DFT results

rev-vdW-DF2 run on the reaction cyclo[CH(O)CH2CH2CHCHCH2CH2CH]* → cod* + O* on Ru(0001), cod: 1,5-cyclooctadiene finished: d(O–C) at the transition state for the bond being cleaved = 1.91 angstrom, abs(ν_imag) at the TS, rigid slab = 432 cm^-1, net QTAIM charge on the adsorbate in the transition state = -1.07 e, ΔE_ZPE‡ for the forward reaction = 0.01 eV
HSE06 on r²SCAN geometries run on amorphous InGaZnO4 with a low mass density of 5.53 g cm⁻³, O atom (bonded to 1 Ga and 2 Zn; 3.47 Å from the defect) at interstitial H (charge +1; as a hydroxyl; nearest metals In at 2.5 Å, Zn at 2.6 Å, Zn at 2.8 Å, Ga at 2.9 Å and Zn at 3.2 Å) (remark: such values missed their lab check; a learned potential made the glass) finished: ¹⁷O quadrupole coupling C_Q (eQV_zz/h) = 4.83 MHz